Calculated properties

Q: What does r2SCAN give for ZnCu₃ (#194)?
A: The unit-cell edge length a is 5.129 angstrom, the c-axis lattice parameter is 4.177 angstrom, the mass per unit volume is 8.936 g/cm^3 and the average nearest-neighbour interatomic distance is 2.549 angstrom.